CoB [Pnma]
functional: r2SCAN
calculated band gap: 0.00 eV
experiment: band gap 0 eV (a metal, no gap)

Sr3Fe2O4Cl2 [I4/mmm]
functional: r2SCAN
calculated band gap: 1.76 eV

Te5O4F22 [I41/a]
functional: HSE06
calculated band gap: 5.42 eV

CsBa2As5 [Cmc21]
functional: HSE06
calculated band gap: 1.03 eV